Calculated properties

Within r²SCAN ΔSCF, an In atom (neighbours O at 2.03, 2.10 and 2.14 Å; H at 1.74 Å; nearest metal Zn at 3.25 Å; 1.74 Å from the defect) at an O vacancy holding one H (charge -1; as H on metal; the missing O was bonded to 3 In; nearest metals In at 1.8 Å, In at 2.1 Å, In at 2.7 Å, In at 3.5 Å and In at 3.6 Å) in amorphous In-Zn oxide (In:Zn = 2:1) (remark: not checked against measurements; a learned potential made the glass; it may ionize in a larger cell; metals trap two of the electrons, and in HSE06 such forms are almost never as stable as charge +1; without the cell's charged background, about 0.2 eV higher per unit of positive charge) is found to have an In 3d XPS binding energy shift vs. the mean over In atoms in the defect-free film of -0.11 eV.

Within LAK ΔSCF on r²SCAN geometries, an In atom (with a share of the trapped electrons; neighbours O at 2.13, 2.14, 2.14, 2.19 and 2.38 Å; nearest metal Zn at 2.88 Å; 2.39 Å from the defect) at an O vacancy holding one H (charge -1; as H on metal; the missing O was bonded to 2 In, 1 Ga and 1 Zn; nearest metals In at 1.7 Å, Ga at 2.0 Å, In at 2.4 Å, Zn at 2.7 Å and Zn at 3.4 Å) in amorphous InGaZnO4 of low density (4.75 g/cm³) (remark: not checked against measurements; a learned potential made the glass; it may ionize in a larger cell; metals trap two of the electrons, and in HSE06 such forms are almost never as stable as charge +1; without the cell's charged background, about 0.2 eV higher per unit of positive charge) is found to have an In 3d XPS binding energy shift vs. the mean over In atoms in the defect-free film of -0.49 eV.

An In atom (with a share of the trapped electrons; neighbours O at 2.13, 2.16, 2.19, 2.35 and 2.37 Å; nearest metal In at 3.14 Å; 1.92 Å from the defect) at an O vacancy (charge 0; the missing O was bonded to 4 In; nearest metals In at 1.7 Å, In at 1.9 Å, In at 2.3 Å, In at 2.4 Å and Ga at 3.5 Å) in amorphous In-Ga mixed oxide with a molar In-to-Ga ratio of 2:1 was studied in LAK ΔSCF on r²SCAN geometries (remark: not checked against measurements; a learned potential made the glass; it may ionize in a larger cell), where its In 3d XPS binding energy shift vs. the mean over In atoms in the defect-free film equals -0.47 eV.

An In atom (with a share of the trapped electrons; neighbours O at 2.18, 2.21, 2.22 and 2.22 Å; H at 2.14 Å; nearest metal Ga at 2.60 Å; 1.55 Å from the defect) at an O vacancy holding one H (charge -1; as H on metal; the missing O was bonded to 1 In, 2 Ga and 1 Zn; nearest metals In at 1.6 Å, Ga at 2.0 Å, Ga at 2.1 Å, Zn at 2.7 Å and Ga at 3.5 Å) in amorphous In-Ga-Zn oxide (In:Ga:Zn = 2:3:1) was studied in HSE06 ΔSCF on r²SCAN geometries (remark: not checked against measurements; a learned potential made the glass; it may ionize in a larger cell; metals trap two of the electrons, and in HSE06 such forms are almost never as stable as charge +1; without the cell's charged background, about 0.2 eV higher per unit of positive charge), where its In 3d XPS binding energy shift vs. the mean over In atoms in the defect-free film equals -0.65 eV.

The metal atom (of those within 4 Å) whose 1s level changes most at an O vacancy (charge +2) in amorphous mixed oxide of indium, gallium and zinc in the atomic proportions 5:1:6 was studied in LAK ΔSCF on r²SCAN geometries (remark: not checked against measurements; a learned potential made the glass; without the cell's charged background, about 0.2 eV higher per unit of positive charge; some sites aren't minima in HSE06; some sites include a lasting rearrangement of the glass), where its average In 3d binding energy shift for 14 sites occupied by In, with respect to the In average in the defect-free film equals 0.32 eV, its minimum In 3d core-level binding-energy shift over 14 In sites (relative to the In mean in the defect-free film) equals -0.01 eV, its In 3d core-level shift (CLS) from the mean In 3d BE of the defect-free film, maximum across the 14 sites that are In equals 0.66 eV, its In 3d ⟨ΔE_b⟩ over the 7 sites with bonds to 4 O (zero at the mean In binding energy of the film without defects) equals 0.40 eV and its In 3d ⟨ΔE_b⟩ over the 6 sites with bonds to 5 O (zero at the mean In binding energy of the film without defects) equals 0.23 eV.

An In atom (neighbours O at 2.11, 2.12, 2.14, 2.18, 2.19 and 2.30 Å; nearest metal In at 3.08 Å) in amorphous mixed oxide of indium, gallium and zinc in the atomic proportions 1:1:2 (defect-free, melt-quenched sample 7) was studied in r²SCAN ΔSCF (remark: not checked against measurements; a learned potential made the glass), where its In 3d XPS binding energy shift vs. the mean over In atoms in the defect-free film equals -0.48 eV.

A metal with a share of the trapped electrons at interstitial H (charge -1; with two electrons trapped on metals) in amorphous mixed oxide of indium, gallium and zinc in the atomic proportions 3:2:1 was studied in HSE06 ΔSCF on r²SCAN geometries (remark: not checked against measurements; a learned potential made the glass; without the cell's charged background, about 0.2 eV higher per unit of positive charge; most sites may ionize in a larger cell; some sites include a lasting rearrangement of the glass; most sites are probably less stable than at charge +1), where its average In 3d binding energy shift for 45 sites occupied by In, with respect to the In average in the defect-free film equals -0.43 eV, its minimum In 3d core-level binding-energy shift over 45 In sites (relative to the In mean in the defect-free film) equals -0.98 eV, its In 3d core-level shift (CLS) from the mean In 3d BE of the defect-free film, maximum across the 45 sites that are In equals 0.10 eV, its In 3d ⟨ΔE_b⟩ over the 10 sites with bonds to 3 O (zero at the mean In binding energy of the film without defects) equals -0.48 eV, its In 3d ⟨ΔE_b⟩ over the 22 sites with bonds to 4 O (zero at the mean In binding energy of the film without defects) equals -0.39 eV and its In 3d ⟨ΔE_b⟩ over the 11 sites with bonds to 5 O (zero at the mean In binding energy of the film without defects) equals -0.44 eV.

Within LAK ΔSCF on r²SCAN geometries, an In atom (with a share of the trapped electrons; neighbours O at 2.11, 2.16, 2.20 and 2.21 Å; nearest metal In at 2.71 Å; 2.74 Å from the defect) at interstitial H (charge -1; as a hydroxyl; nearest metals Zn at 2.4 Å, Zn at 2.7 Å, In at 2.7 Å, In at 2.9 Å and In at 2.9 Å) in amorphous mixed oxide of indium, gallium and zinc in the atomic proportions 3:1:1 (remark: not checked against measurements; a learned potential made the glass; metals trap two of the electrons, and in HSE06 such forms are almost never as stable as charge +1; includes a lasting rearrangement of the glass; without the cell's charged background, about 0.2 eV higher per unit of positive charge) is found to have an In 3d XPS binding energy shift vs. the mean over In atoms in the defect-free film of -0.16 eV.

Within r²SCAN ΔSCF, an In atom (neighbours O at 2.04, 2.15, 2.17, 2.21 and 2.27 Å; nearest metal Ga at 2.97 Å; 2.4 Å from the defect) at an O vacancy (charge +2; the missing O was bonded to 2 In and 1 Ga; nearest metals In at 2.3 Å, Ga at 2.3 Å, In at 2.4 Å, Ga at 3.2 Å and In at 3.4 Å) in amorphous In-Ga mixed oxide with a molar In-to-Ga ratio of 3:1 (remark: not checked against measurements; a learned potential made the glass; includes a lasting rearrangement of the glass; without the cell's charged background, about 0.2 eV higher per unit of positive charge) is found to have an In 3d XPS binding energy shift vs. the mean over In atoms in the defect-free film of 0.64 eV.

Within HSE06 ΔSCF on r²SCAN geometries, an In atom (with a share of the trapped electrons; neighbours O at 2.10, 2.14 and 2.34 Å; H at 2.43 Å; nearest metal Ga at 2.48 Å; 1.84 Å from the defect) at an O vacancy holding one H (charge -1; as H on metal; the missing O was bonded to 1 In and 2 Ga; nearest metals In at 1.8 Å, Ga at 2.0 Å, Ga at 2.2 Å, Ga at 3.3 Å and Ga at 3.5 Å) in amorphous In-Ga oxide (In:Ga = 1:5) (remark: not checked against measurements; a learned potential made the glass; metals trap two of the electrons, and in HSE06 such forms are almost never as stable as charge +1; without the cell's charged background, about 0.2 eV higher per unit of positive charge) is found to have an In 3d XPS binding energy shift vs. the mean over In atoms in the defect-free film of -0.01 eV.

Within LAK ΔSCF on r²SCAN geometries, an In atom (neighbours O at 2.10, 2.11, 2.23 and 2.51 Å; H at 1.79 Å; nearest metal In at 3.30 Å; 1.79 Å from the defect) at interstitial H (charge -1; as H on metal; nearest metals In at 1.8 Å, Ga at 2.3 Å, In at 2.9 Å, In at 2.9 Å and In at 3.7 Å) in amorphous In-Ga-Zn oxide (In:Ga:Zn = 10:1:1) (remark: not checked against measurements; a learned potential made the glass; usually not the lowest form at this charge; without the cell's charged background, about 0.2 eV higher per unit of positive charge) is found to have an In 3d XPS binding energy shift vs. the mean over In atoms in the defect-free film of -0.33 eV.

Within PBEsol ΔSCF on r²SCAN geometries, a complex of a C-for-P substitution and a P-on-In antisite in zinc-blende InP (charge -1, atom: In with 1 C at 2.32 Å and 3 P at 2.58 to 2.59 Å, 2.3 Å from the defect) (remark: such values missed their lab check, which had only other elements; one k-point can split like atoms by about 0.3 eV) is found to have an In 3d core-level shift (CLS) referenced to the ideal bulk crystal of -0.12 eV.